[r2SCAN+rVV10] a single Cu adatom at a close-packed step of Pt(100) (remark: the program warned about an electronic state): distance to the nearest Pt atom (at the step's foot) = 2.50 Å, Bader charge (at the step's foot) = 0.39 e, magnitude of its Hirshfeld spin moment (at the step's foot) = 0.00 μB